First-principles data

Q: What does HSE06 give for orthorhombic HfReB2 (Amm2, orthorhombic) (remark: doubtful: it includes the strain energy of another functional's geometry)?
A: The formation enthalpy is -0.62 eV/atom.

Task: estimate the r2SCAN result for orthorhombic TiNb2Al9 (Fmmm, orthorhombic).
Answer: density ρ 4.190 g/cc, average nearest-neighbor distance ⟨dNN⟩ 2.700 angstrom, cell parameter a 5.417 angstrom, b lattice parameter 8.584 angstrom, lattice parameter c 16.24 angstrom and ⟨d⟩ from the Ti site to its 12 NNs 2.815 angstrom